Simulation summary

formula & case & theory & remark & result \\
\hline
reaction TiCl4(g) + 1/2 [AlCl3]2(g) + 7/2 H2(g) → TiAl(s) + 7 HCl(g) & - & ωB97M(2) with measured sublimation enthalpies and rev-vdW-DF2's formation energy of the solid & the same calculation in ωB97M-V missed its lab check & ΔHr at 298 K 7.05 eV \\
HBr on Ir(111) bearing a (2×2) quarter layer of O at fcc sites & adsorbed without dissociation, 0.98/nm² & r²SCAN+rVV10 & not checked against measurements; at best metastable, as a reacted form is lower in r2SCAN+rVV10 & adsorption energy, defined as E(adsorbate/surface) − E(surface) − E(free adsorbate) -0.76 eV \\